First-principles data

BaPd4Si4 (I4/m) was studied in r2SCAN meta-GGA (remark: metallic, and in good metals electrons carry most of the heat), where its K/G equals 2.79, its longitudinal sound velocity equals 5.00 km s⁻¹, its transverse elastic wave velocity v_t equals 2.46 km s⁻¹, its average elastic wave velocity v_m equals 2.76 km s⁻¹, its Debye temperature (Θ_D) equals 312 K and its minimum lattice thermal conductivity equals 0.80 W/m-K.
Ba5S6Y (No. 12) was studied in r2SCAN+rVV10 (remark: metallic, and in good metals electrons carry most of the heat), where its K/G equals 1.74, its longitudinal sound velocity equals 4.57 km s⁻¹, its transverse elastic wave velocity v_t equals 2.61 km s⁻¹, its average elastic wave velocity v_m equals 2.90 km s⁻¹, its Debye temperature (Θ_D) equals 278 K and its minimum lattice thermal conductivity equals 0.56 W/m-K.
MnPd5Sb (No. 123) was studied in r2SCAN meta-GGA (remark: metallic, and in good metals electrons carry most of the heat), where its K/G equals 2.72, its longitudinal sound velocity equals 4.68 km s⁻¹, its transverse elastic wave velocity v_t equals 2.32 km s⁻¹, its average elastic wave velocity v_m equals 2.61 km s⁻¹, its Debye temperature (Θ_D) equals 304 K and its minimum lattice thermal conductivity equals 0.80 W/m-K.
Co2Ga (I4/mmm) was studied in r2SCAN meta-GGA (remark: metallic, and in good metals electrons carry most of the heat), where its K/G equals 2.51, its longitudinal sound velocity equals 5.27 km s⁻¹, its transverse elastic wave velocity v_t equals 2.69 km s⁻¹, its average elastic wave velocity v_m equals 3.01 km s⁻¹, its Debye temperature (Θ_D) equals 395 K and its minimum lattice thermal conductivity equals 1.1 W/m-K.
Within r2SCAN meta-GGA, In2PdPt2ZnZr3 (No. 38) (remark: metallic, and in good metals electrons carry most of the heat) is found to have a K/G of 2.24, a longitudinal sound velocity of 4.70 km s⁻¹, a transverse elastic wave velocity v_t of 2.49 km s⁻¹, an average elastic wave velocity v_m of 2.78 km s⁻¹, a Debye temperature (Θ_D) of 311 K and a minimum lattice thermal conductivity of 0.76 W/m-K.
BiIrO8Zn2 (No. 65) was studied in r2SCAN meta-GGA, where its K/G equals 2.66, its longitudinal sound velocity equals 5.37 km s⁻¹, its transverse elastic wave velocity v_t equals 2.68 km s⁻¹, its average elastic wave velocity v_m equals 3.01 km s⁻¹, its Debye temperature (Θ_D) equals 397 K and its minimum lattice thermal conductivity equals 1.2 W/m-K.
Within r2SCAN+U, MgNi2O6Te (No. 14) is found to have a K/G of 1.68, a longitudinal sound velocity of 6.71 km s⁻¹, a transverse elastic wave velocity v_t of 3.87 km s⁻¹, an average elastic wave velocity v_m of 4.30 km s⁻¹, a Debye temperature (Θ_D) of 586 K and a minimum lattice thermal conductivity of 1.7 W/m-K.
C3PZr4 (No. 166) was studied in r2SCAN meta-GGA (remark: metallic, and in good metals electrons carry most of the heat), where its K/G equals 1.38, its longitudinal sound velocity equals 7.95 km s⁻¹, its transverse elastic wave velocity v_t equals 4.83 km s⁻¹, its average elastic wave velocity v_m equals 5.33 km s⁻¹, its Debye temperature (Θ_D) equals 653 K and its minimum lattice thermal conductivity equals 1.7 W/m-K.